Simulation summary

When SrPb2CdCl8 in P2/m is calculated with r²SCAN shifted to the HSE06 gap + spin-orbit coupling, the refractive index at long wavelengths is 1.92, the electronic permittivity is 3.67, the refractive index at 589 nm is 1.98, the birefringence at long wavelengths is 0.041, the birefringence at 589 nm is 0.044 and the Abbe number is 20.
When HgRhF6 in No. 148 is calculated with r²SCAN shifted to the HSE06 gap, the refractive index at long wavelengths is 1.83, the electronic permittivity is 3.36, the refractive index at 589 nm is 1.99, the birefringence at long wavelengths is 0.059, the birefringence at 589 nm is 0.241 and the onset of direct absorption at 1 per μm is 2.17 eV.
We ran r²SCAN shifted to the HSE06 gap on Na6WP4 in No. 186 and found that its refractive index at long wavelengths is 2.64, its electronic permittivity is 7.00, its refractive index at 589 nm is 4.12, its birefringence at long wavelengths is 0.043, its birefringence at 589 nm is 0.951 and its onset of direct absorption at 1 per μm is 1.92 eV.
When CsAuNpS3 in No. 63 is calculated with r²SCAN+rVV10 shifted to the HSE06 gap, the refractive index at long wavelengths is 2.50, the electronic permittivity is 6.23, the refractive index at 589 nm is 2.94, the birefringence at long wavelengths is 0.404, the birefringence at 589 nm is 0.947 and the onset of direct absorption at 1 per μm is 1.98 eV.
We ran r²SCAN shifted to the HSE06 gap on Ca2BiVO6 in Cmc21 and found that its refractive index at long wavelengths is 2.01, its electronic permittivity is 4.04, its refractive index at 589 nm is 2.06, its birefringence at long wavelengths is 0.095, its birefringence at 589 nm is 0.106 and its Abbe number is 26.
We ran r²SCAN shifted to the HSE06 gap on Sr(AsF6)F in No. 2 and found that its refractive index at long wavelengths is 1.44, its electronic permittivity is 2.06, its refractive index at 589 nm is 1.44, its birefringence at long wavelengths is 0.016, its birefringence at 589 nm is 0.016 and its Abbe number is 100.
We ran r²SCAN+rVV10 shifted to the HSE06 gap on CrTeBr in No. 156 and found that its refractive index at long wavelengths is 2.76, its electronic permittivity is 7.61, its refractive index at 589 nm is 3.33, its birefringence at long wavelengths is 0.352, its birefringence at 589 nm is 0.496 and its onset of direct absorption at 1 per μm is 2.24 eV.
We ran r²SCAN shifted to the HSE06 gap on Li6NBr3 in Ibca and found that its refractive index at long wavelengths is 1.80, its electronic permittivity is 3.24, its refractive index at 589 nm is 1.86, its birefringence at long wavelengths is 0.017, its birefringence at 589 nm is 0.026 and its Abbe number is 19.
We ran r²SCAN+rVV10 shifted to the HSE06 gap on CdZn2AsI3 in No. 6 and found that its refractive index at long wavelengths is 2.36, its electronic permittivity is 5.59, its refractive index at 589 nm is 2.56, its birefringence at long wavelengths is 0.036, its birefringence at 589 nm is 0.065 and its onset of direct absorption at 1 per μm is 2.44 eV.
When Rb2TiSi3O9 in No. 176 is calculated with r²SCAN shifted to the HSE06 gap, the refractive index at long wavelengths is 1.71, the electronic permittivity is 2.91, the refractive index at 589 nm is 1.73, the birefringence at long wavelengths is 0.045, the birefringence at 589 nm is 0.050 and the Abbe number is 39.
We ran r²SCAN shifted to the HSE06 gap on Ho3GaO6 in No. 36 and found that its refractive index at long wavelengths is 1.91, its electronic permittivity is 3.65, its refractive index at 589 nm is 1.94, its birefringence at long wavelengths is 0.032, its birefringence at 589 nm is 0.034 and its Abbe number is 48.
When Pb6B10O21 in No. 2 is calculated with r²SCAN shifted to the HSE06 gap, the refractive index at long wavelengths is 1.91, the electronic permittivity is 3.66, the refractive index at 589 nm is 1.95, the birefringence at long wavelengths is 0.065, the birefringence at 589 nm is 0.069 and the Abbe number is 31.
When ZrGeSe3S in No. 36 is calculated with r²SCAN+rVV10 shifted to the HSE06 gap, the refractive index at long wavelengths is 2.96, the electronic permittivity is 8.76, the refractive index at 589 nm is 3.44, the birefringence at long wavelengths is 0.250, the birefringence at 589 nm is 0.737 and the onset of direct absorption at 1 per μm is 1.67 eV.
We ran r²SCAN shifted to the HSE06 gap on Na2(H2SeO3)(SeO4)·H2O in No. 36 and found that its refractive index at long wavelengths is 1.64, its electronic permittivity is 2.68, its refractive index at 589 nm is 1.66, its birefringence at long wavelengths is 0.040, its birefringence at 589 nm is 0.043 and its Abbe number is 50.
When CaBr2·2H2O in No. 12 is calculated with r²SCAN+rVV10 shifted to the HSE06 gap, the refractive index at long wavelengths is 1.64, the electronic permittivity is 2.70, the refractive index at 589 nm is 1.67, the birefringence at long wavelengths is 0.082, the birefringence at 589 nm is 0.088 and the Abbe number is 41.
Measurements on MoO3 (Pnma) find a refractive index of 2.3 and an electronic permittivity of 5.7. We ran r²SCAN shifted to the HSE06 gap on MoO3 (molybdic oxide) in No. 191 and found that its refractive index at long wavelengths is 2.87, its electronic permittivity is 8.23, its refractive index at 589 nm is 4.01, its birefringence at long wavelengths is 0.164, its birefringence at 589 nm is 0.675 and its onset of direct absorption at 1 per μm is 1.98 eV.